Calculated properties

Nb1 W1 (space group Cmmm)
functional: WC
remark: doubtful: it includes the strain energy of another functional's geometry
total energy with respect to the Cmme structure: -14.41 meV/atom